r2SCAN run on NiCu2Au8 (space group C2/m) finished: density of states at the Fermi energy = 0.37 per eV per atom
r2SCAN run on Fe3Rh2 (space group P4/mmm) finished: density of states at the Fermi energy = 0.52 per eV per atom
r2SCAN run on PdGe14Si17 (space group Pm) finished: density of states at the Fermi energy = 0.092 per eV per atom
r2SCAN run on Sr6Pd5 (space group Immm) finished: density of states at the Fermi energy = 0.30 per eV per atom
r2SCAN run on IrGa3 (space group Cmcm) finished: density of states at the Fermi energy = 0.30 per eV per atom
r2SCAN run on Sr2YNi9 (space group R-3m) finished: density of states at the Fermi energy = 0.62 per eV per atom
r2SCAN run on Sr2AgAu (space group Pmc21) finished: density of states at the Fermi energy = 0.50 per eV per atom
r2SCAN run on IrCuIn4 (space group P4/mmm) finished: density of states at the Fermi energy = 0.46 per eV per atom
r2SCAN run on Sn5Bi (space group P6/mmm) finished: density of states at the Fermi energy = 0.43 per eV per atom
r2SCAN run on Co7Pt3 (space group C2/m) finished: density of states at the Fermi energy = 0.70 per eV per atom
r2SCAN run on Ta6MnFe5 (space group Immm) finished: density of states at the Fermi energy = 0.67 per eV per atom
r2SCAN run on Ag4BrF3 (space group Cmmm) finished: density of states at the Fermi energy = 0.017 per eV per atom
r2SCAN run on YSc11 (space group P6/mmm) finished: density of states at the Fermi energy = 1.04 per eV per atom
r2SCAN+rVV10 run on Ba2SnBi4 (space group I4/mmm) finished: density of states at the Fermi energy = 0.51 per eV per atom
r2SCAN+rVV10 run on RuIrBi6 (space group C2/m) finished: density of states at the Fermi energy = 0.89 per eV per atom
r2SCAN+rVV10 run on Sn3TeSe3 (space group P21/m) finished: density of states at the Fermi energy = 0.31 per eV per atom
r2SCAN run on Hf2NbFe8Al (space group R3m) finished: density of states at the Fermi energy = 0.55 per eV per atom
r2SCAN run on Ru2InSi (space group P4/mmm) finished: density of states at the Fermi energy = 0.53 per eV per atom
r2SCAN run on CaAg4Sn12 (space group Im-3) finished: density of states at the Fermi energy = 0.42 per eV per atom
r2SCAN run on Ce3Cd2As6 (space group P-1) finished: density of states at the Fermi energy = 0.24 per eV per atom
r2SCAN run on Ti4Mn3Ir (space group Pmmm) finished: density of states at the Fermi energy = 0.58 per eV per atom
r2SCAN run on Ba3Rh4In2 (space group C2/m) finished: density of states at the Fermi energy = 0.54 per eV per atom
r2SCAN run on CeMgSn (space group Pnma) finished: density of states at the Fermi energy = 0.38 per eV per atom
r2SCAN run on RhIrCuGe (space group F-43m) finished: density of states at the Fermi energy = 0.31 per eV per atom